Formula, Symmetry, Method, Result
PuLiI3, "P21/m, No. 11", r2SCAN+rVV10, hole effective mass along the b axis 0.90 m_e; hole effective mass m_h* at 7° from [001] 6.9 m_e; hole effective mass at 7° from the normal to the bc plane 16 m_e
Y2TiAu3Al4, P-4m2, r²SCAN, Au–Al nearest-neighbor distance 2.49 Å; Ti–Al nearest-neighbor distance 2.64 Å; Y–Al nearest-neighbor distance 3.18 Å
C7H6ClNO5, "P-1, No. 2", r2SCAN+rVV10, H–O nearest-neighbor distance 0.97 Å; C–H nearest-neighbor distance 1.08 Å; C–O nearest-neighbor distance 1.22 Å; O–N nearest-neighbor distance 1.22 Å; minimum C–C interatomic distance 1.38 Å; C–Cl nearest-neighbor distance 1.73 Å
C4H6N4O2, "Cmcm, No. 63", r2SCAN+rVV10, E_f -0.4 eV/atom